formula, symmetry, system, method, remark, result
V8Ga4B3C, #160, -, r²SCAN, -, average DOS within approximately ±0.4 eV of the Fermi level 0.475 states/eV per atom; mixing energy relative to V2GaC and V2GaB in the R3m structure -8.345 meV/atom
alpha-TiAu, -, "rhodium incorporated on the gold sublattice, 1/16 substitution", r²SCAN, -, average DOS within approximately ±0.4 eV of the Fermi level 0.584 states/eV per atom
RhCu2Al3, #123, "silicon incorporated on the aluminum sublattice (next to 6 Al, 4 Cu and 4 Rh), 1/12 substitution", PBEsol, -, average DOS within approximately ±0.4 eV of the Fermi level 0.334 states/eV per atom
HfTa2MoC3, #160, -, r²SCAN+SOC, -, average DOS within approximately ±0.4 eV of the Fermi level 0.253 states/eV per atom
Co7Pd4Ni3, #156, "platinum incorporated on the palladium sublattice (site 4 of 4), 8.33% Pt doping", PBEsol, -, average DOS within approximately ±0.4 eV of the Fermi level 1.156 states/eV per atom; spin polarization around the Fermi energy -55.91 %; largest local magnetic moment (spin contribution) 1.834 μB
Ni4AuZn3, #51, "neutral nickel antisite on the zinc site (site 3 of 3), supercell of 32 atoms", OFR2, -, average DOS within approximately ±0.4 eV of the Fermi level 0.786 states/eV per atom
Pd6AgBi, #123, "neutral interstitial nitrogen, supercell of 32 atoms", PBEsol, "doubtful: the average over energy may be far from the value at the Fermi level itself, and can even change the other way", average DOS within approximately ±0.4 eV of the Fermi level 0.671 states/eV per atom
Sr2Pd3AuGa4, #115, "neutral strontium-site vacancy, supercell of 30 atoms", r²SCAN, -, average DOS within approximately ±0.4 eV of the Fermi level 0.457 states/eV per atom
C15 TiCo2, -, "sodium incorporated on the titanium sublattice, 1/8 substitution", PBEsol, -, average DOS within approximately ±0.4 eV of the Fermi level 1.351 states/eV per atom
Ni2In2Bi, #156, "silver incorporated on the bismuth sublattice, 1/6 substitution", HSE06, -, average DOS within approximately ±0.4 eV of the Fermi level 0.334 states/eV per atom
La2Rh3ZnP4, P-4m2, -, optB88-vdW, -, average DOS within approximately ±0.4 eV of the Fermi level 0.386 states/eV per atom
Y4Zn3Al, Pmmm, -, PBEsol, -, average DOS within approximately ±0.4 eV of the Fermi level 0.803 states/eV per atom